Crystal; Symmetry; Theory; V/N [Å³/atom]
TaNbGaC (tantalum niobium gallium carbide); P63mc, no. 186; r²SCAN; 14.3